DFT results

compound, case, method, remark, result
beta-Si3N4 (0001) with 6.0 OH and 6.0 NH groups per nm², "reaction N-H* + Ru(dmpd)2 → N-Ru(dmpd)* + Hdmpd (Ru(dmpd)2 = bis(2,4-dimethylpentadienyl)ruthenium), 1.50 nm² cell, gas at 10 Pa", transition-state theory on ωB97M-V//r²SCAN+rVV10, r2SCAN+rVV10 missed its lab check on sticking probabilities; a higher saddle may lie on the way; the slab has a lower form; with estimated vibrations, "base-10 logarithm of the per-site net rate in s⁻¹ at 150 °C, assuming no competing reactions -18.8; base-10 logarithm of the per-site net rate in s⁻¹ at 250 °C, assuming no competing reactions -15.4; base-10 logarithm of the per-site net rate in s⁻¹ at 350 °C, assuming no competing reactions -13.1; base-10 logarithm of the per-site net rate in s⁻¹ at 450 °C, assuming no competing reactions -11.4"
a-HfO2 slab with 6.7 surface OH per nm², "reaction O-H* + SiMe2(tBu)(NMe2) → O-SiMe2(tBu)* + HNMe2 (SiMe2(tBu)(NMe2) = (tert-butyl)(dimethylamino)dimethylsilane), 1.19 nm² cell, gas at 10 Pa", transition-state theory on HSE06-D3(BJ)//r²SCAN+rVV10, r2SCAN+rVV10 missed its lab check on sticking probabilities; one patch of a glass that a learned potential made, "base-10 logarithm of the per-site net rate in s⁻¹ at 150 °C, assuming no competing reactions -7.9; base-10 logarithm of the per-site net rate in s⁻¹ at 250 °C, assuming no competing reactions -7.1; base-10 logarithm of the per-site net rate in s⁻¹ at 350 °C, assuming no competing reactions -6.7; base-10 logarithm of the per-site net rate in s⁻¹ at 450 °C, assuming no competing reactions -6.3"
a-Al2O3 slab with 7.2 surface OH per nm², "reaction O-H* + Hf(MeCp)2Me(OMe) → O-Hf(MeCp)2(OMe)* + CH4 (Hf(MeCp)2Me(OMe) = methoxo(methyl)bis(methylcyclopentadienyl)hafnium), 2.22 nm² cell, gas at 10 Pa", transition-state theory on ωB97M-V//r²SCAN+rVV10, r2SCAN+rVV10 missed its lab check on sticking probabilities; includes a rearrangement of the surface; one patch of a glass that a learned potential made; the slab has a lower form, "base-10 logarithm of the per-site net rate in s⁻¹ at 150 °C, assuming no competing reactions 3.4; base-10 logarithm of the per-site net rate in s⁻¹ at 250 °C, assuming no competing reactions 1.8; base-10 logarithm of the per-site net rate in s⁻¹ at 350 °C, assuming no competing reactions 0.6; base-10 logarithm of the per-site net rate in s⁻¹ at 450 °C, assuming no competing reactions -0.2"
clean Ru(0001), "reaction [C5H6O2]H* + TiCl4 → [C5H6O2]TiCl3* + HCl at a full inhibitor layer of acetylacetone (enol) (bound by Hacac → C5H7O2* + ½ H2; 2.5 per nm²), 1.57 nm² cell, gas at 10 Pa", transition-state theory on rev-vdW-DF2//r²SCAN+rVV10, "not checked against measurements; from a constrained structure, not a true saddle; the top may be a constrained point on the way into the layer; with estimated vibrations", "base-10 logarithm of the per-site net rate in s⁻¹ at 150 °C, assuming no competing reactions 1.5; base-10 logarithm of the per-site net rate in s⁻¹ at 250 °C, assuming no competing reactions 1.6; base-10 logarithm of the per-site net rate in s⁻¹ at 350 °C, assuming no competing reactions 1.7"
amorphous SiO2 with 4.1 OH per nm², "reaction O-H* + HfCp2Cl2 → O-Hf(C5H5)2Cl* + HCl (HfCp2Cl2 = dichlorobis(cyclopentadienyl)hafnium) at a full inhibitor layer of bis(dimethylamino)dimethylsilane (bound by SiMe2(NMe2)2 + H* → SiC4H12N* + C2H7N; 2.1 per nm²), 1.45 nm² cell, gas at 10 Pa", transition-state theory on ωB97M-V//r²SCAN+rVV10, not checked against measurements; an unconfirmed saddle; one patch of a glass that a learned potential made; the slab has a lower form; with estimated vibrations, "base-10 logarithm of the per-site net rate in s⁻¹ at 150 °C, assuming no competing reactions -10.2; base-10 logarithm of the per-site net rate in s⁻¹ at 250 °C, assuming no competing reactions -8.9; base-10 logarithm of the per-site net rate in s⁻¹ at 350 °C, assuming no competing reactions -7.9"
a-TiO2 slab with 4.1 surface OH per nm², "reaction Hf(OiPr)4 → Hf(OiPr)3* + OiPr* (Hf(OiPr)4 = tetraisopropoxohafnium), 1.46 nm² cell, gas at 10 Pa", transition-state theory on HSE06-D3(BJ)//r²SCAN+rVV10, "r2SCAN+rVV10 missed its lab check on sticking probabilities; a lower path may exist; one patch of a glass that a learned potential made; the product can fall back, so it assumes a further step that takes 1 s", "base-10 logarithm of the per-site net rate in s⁻¹ at 150 °C, assuming no competing reactions -3.2; base-10 logarithm of the per-site net rate in s⁻¹ at 250 °C, assuming no competing reactions -2.3; base-10 logarithm of the per-site net rate in s⁻¹ at 350 °C, assuming no competing reactions -1.6; base-10 logarithm of the per-site net rate in s⁻¹ at 450 °C, assuming no competing reactions -1.3"
clean Mo(110), "reaction HfCl4 → HfCl3* + Cl* at a full inhibitor layer of ethanol (bound by EtOH → C2H5O* + ½ H2; 5.9 per nm²), less one molecule per cell,, 1.54 nm² cell, gas at 10 Pa", transition-state theory on r²SCAN+rVV10, "not checked against measurements; from a constrained structure, not a true saddle; its electronic state is in doubt; the inhibitors move aside, over an unknown barrier; the product can fall back, so it assumes a further step that takes 1 s; the reference layer relaxed to a lower form; the top may be a constrained point on the way into the layer; with estimated vibrations", "base-10 logarithm of the per-site net rate in s⁻¹ at 150 °C, assuming no competing reactions -3.1; base-10 logarithm of the per-site net rate in s⁻¹ at 250 °C, assuming no competing reactions -4.7; base-10 logarithm of the per-site net rate in s⁻¹ at 350 °C, assuming no competing reactions -6.1"
clean W(110), "reaction Hf(OtBu)4 → C16H35HfO4* + H* (by C-H scission; Hf(OtBu)4 = tetrakis(tert-butoxo)hafnium) at a full inhibitor layer of pyridine (bound by pyridine → C5H4N* + ½ H2; 4.7 per nm²), 1.48 nm² cell, gas at 10 Pa", transition-state theory on optB88-vdW//r²SCAN+rVV10, "not checked against measurements; assumes that the H is carried off; the inhibitors move aside, over an unknown barrier; with estimated vibrations", "base-10 logarithm of the per-site net rate in s⁻¹ at 150 °C, assuming no competing reactions -28.7; base-10 logarithm of the per-site net rate in s⁻¹ at 250 °C, assuming no competing reactions -24.7; base-10 logarithm of the per-site net rate in s⁻¹ at 350 °C, assuming no competing reactions -21.9"
hydroxylated m-ZrO2(-111) with 4.5 bridging OH/nm², "reaction O-H* + HfCl4 → O-HfCl3* + HCl at a full inhibitor layer of trimethoxy(propyl)silane (bound by Si(nPr)(OMe)3 + H* → SiC5H13O2* + CH4O; 2.3 per nm²), less one molecule per cell,, 1.33 nm² cell, gas at 10 Pa", transition-state theory on optB88-vdW//r²SCAN+rVV10, not checked against measurements; no saddle was found; the products lie above the transition state; with estimated vibrations, "base-10 logarithm of the per-site net rate in s⁻¹ at 150 °C, assuming no competing reactions 3.3; base-10 logarithm of the per-site net rate in s⁻¹ at 250 °C, assuming no competing reactions 4.1; base-10 logarithm of the per-site net rate in s⁻¹ at 350 °C, assuming no competing reactions 4.1"
clean Cu(111), "reaction [C4H6O2]H* + RuO4 → [C4H6O2]ORuO2(OH)* at a full inhibitor layer of butanoic acid (bound by nPrCOOH → C4H7O2* + ½ H2; 6.1 per nm²), 1.48 nm² cell, gas at 10 Pa", transition-state theory on rev-vdW-DF2//r²SCAN+rVV10, "not checked against measurements; an unconfirmed saddle; the adsorbed precursor is ionized, so this holds only at about one per cell; with estimated vibrations", "base-10 logarithm of the per-site net rate in s⁻¹ at 150 °C, assuming no competing reactions -7.8; base-10 logarithm of the per-site net rate in s⁻¹ at 250 °C, assuming no competing reactions -6.3; base-10 logarithm of the per-site net rate in s⁻¹ at 350 °C, assuming no competing reactions -5.3"
clean TiN (100) facet, "reaction HfCl4 → HfCl3* + Cl* at a full inhibitor layer of butanethiol (bound by BuSH → C4H9S* + ½ H2; 5.6 per nm²), 1.78 nm² cell, gas at 10 Pa", transition-state theory on rev-vdW-DF2//r²SCAN+rVV10, "not checked against measurements; from a constrained structure, not a true saddle; other bonds change too; the inhibitors move aside, over an unknown barrier; the reference layer relaxed to a lower form; the top may be a constrained point on the way into the layer; with estimated vibrations", "base-10 logarithm of the per-site net rate in s⁻¹ at 150 °C, assuming no competing reactions -30.3; base-10 logarithm of the per-site net rate in s⁻¹ at 250 °C, assuming no competing reactions -24.7; base-10 logarithm of the per-site net rate in s⁻¹ at 350 °C, assuming no competing reactions -21.6"